{"compound": "copper (Cu)", "space_group": "Fm-3m, no. 225", "system": "pair of substitutional Al and Mo atoms on the Cu sublattice, 108-site supercell, 3.54 Å apart, on lattice sites 3.57 Å apart, sharing 4 host neighbours", "method": "DFT (r2SCAN)", "shortest Mo-Cu distance [Å]": 2.57, "displacement of Mo off the lattice site [Å]": 0.01}